Calculated properties

Formula  Symmetry  System  Method  Substitution energy [eV]
MgCd3SeTe3  Amm2  Br substituting for Se, 1 in 4  r2SCAN+D3(BJ)  0.81
tetragonal BaMoO$_{4}$  -  point defect Lu$_{Mo}$, 1 in 4  PBEsol  5.07